Within r2SCAN, Cu2ZnIn2S5 (space group C2221, no. 20) (carriers: holes, per-atom: 0.1) is found to have a r2SCAN superconducting transition temperature at a doping of 0.1 holes per atom of 0.0 K, an anisotropic Tc at a doping of 0.1 holes per atom (r2SCAN) of 0.0 K, a r2SCAN electron-phonon coupling constant λ at a doping of 0.1 holes per atom of 0.18 and a logarithmic average frequency of the Eliashberg function α²F(ω) from r2SCAN with 0.1 doped holes per atom of 13.1 meV.
BaAg2SiS4 (space group I-42m, no. 121) was studied in HSE06, where its HSE06 conduction-band complexity factor equals 1, its minimum eigenvalue of the electron effective mass tensor at the HSE06 level equals 0.23 m₀, its largest principal electron effective mass (HSE06) equals 0.37 m₀, its minimum same-k energy spacing from the lowest conduction band to the next near the conduction band minimum in HSE06 equals 1.53 eV, its assured Fermi surface complexity factor for electrons from HSE06 equals 1 and its assured m*_DOS,e (HSE06) equals 0.26 m₀.
In4As3S (space group I-42m) was studied in r²SCAN+rVV10, where its enthalpy of formation equals -0.3 eV atom⁻¹.
Within Boltzmann equation in r²SCAN+U, with Cs's mass set to 23, CsCuO2 (space group Cmcm, no. 63) (temperature: 300, mass of: Cs, mass: 23.0) is found to have a directionally averaged κL at 300 K from the r2SCAN+U phonon BTE with one element's mass altered of 4.47 W/m·K, a κL along the highest-κL direction with one element's mass modified (BTE, r²SCAN+U, 300 K) of 10.47 W/m·K, a r2SCAN+U BTE phonon thermal conductivity κph in the direction of poorest heat conduction at 300 K, with one element's atomic mass changed of 1.41 W/m·K, a lattice thermal conductivity anisotropy ratio κ_max/κ_min at 300 K (BTE, r2SCAN+U, one element's mass changed) of 7.45, an average isotopically pure lattice thermal conductivity at 300 K (BTE, r2SCAN+U, atomic mass of one element modified) of 4.52 W/m·K and a r2SCAN+U BTE mode-averaged phonon linewidth normalized by frequency at 300 K with mass substitution on one element of 3.46 %.
Within r²SCAN with the coupling to phonons, rock-salt TmS is found to have a γ (r2SCAN, with SOC correction if any) of 3.40 mJ/(mol K²).
Within HSE06, CuAl3P2Se2 (space group P-4m2, no. 115) is found to have an a-axis lattice thermal conductivity at 300 K (BTE, HSE06) of 10.89 W/m·K, a lattice thermal conductivity κb at 300 K from HSE06 BTE calculations of 10.89 W/m·K, a κL along c at 300 K (HSE06, phonon BTE) of 4.23 W/m·K, a thermal-conductivity-weighted median phonon mean free path at 300 K from HSE06 BTE calculations of 52.7 nm, a HSE06-BTE average κ_lat at 300 K with no isotope scattering of 8.80 W/m·K and a relative contribution of four-phonon processes to the scattering of heat-carrying modes at 300 K, from the Boltzmann transport equation with HSE06 of 13.4 %.
LiSc4Al3 (space group R-3m, no. 166) was studied in r²SCAN with the coupling to phonons, where its γ (r2SCAN, with SOC correction if any) equals 14.50 mJ/(mol K²).
Within HSE06, without spin-orbit coupling, Dy9Al5S21 (space group R3, no. 146) (remark: 4f levels left out) is found to have a theoretical photodiode band gap of 3.31 eV.